Computed values

film of TiO2(110) (P4_2/mnm) on WSe2(0001) (P6_3/mmc) / r2SCAN+rVV10 / separation work: 0.314 J m⁻² / d_min (film–substrate): 3.07 Å / interface dipole potential step ΔV: 0.448 eV
Ta3WC3 in R3m / r2SCAN / atomic volume: 12.0 Å³/atom
Sr3V2O8(0001) (R-3m) on top of Ga2O3(01-12) (R-3c) / r2SCAN+rVV10 with HSE06 band edges / hole barrier from Sr3V2O8 into Ga2O3: -0.318 eV / electron barrier from Ga2O3 into Sr3V2O8: 0.281 eV
P63mc GaN(11-20) on Cmcm InPO4(011) / r2SCAN+rVV10 with HSE06 band edges / hole barrier from GaN into InPO4: 2.29 eV / electron barrier from InPO4 into GaN: 0.966 eV
Ti3P-type Ta3Si, partner: Zn(0001) / r2SCAN / work of adhesion Wad on Zn(0001) (r2SCAN): 2.36 J m⁻² / ratio of work of adhesion to work of cohesion for the interface with Zn(0001) (DFT-r2SCAN): 3.03 / interfacial energy with Zn(0001) (r2SCAN): 0.46 J m⁻²
film of LiRhO2(0001) (R-3m) on ZnGeN2(120) (Pna2_1) / r2SCAN+rVV10 / separation work: 1.50 J m⁻² / d_min (film–substrate): 1.82 Å / interface dipole potential step ΔV: -3.29 eV
film of NaCl(100) (Fm-3m) on TiO2(100) (P4_2/mnm) / r2SCAN+rVV10 / separation work: 0.227 J m⁻² / d_min (film–substrate): 2.39 Å / interface dipole potential step ΔV: -0.999 eV
film of TmAu(100) (Pm-3m) on TiO2(100) (P4_2/mnm) / r2SCAN+rVV10 / d_min (film–substrate): 2.09 Å / interface dipole potential step ΔV: -1.67 eV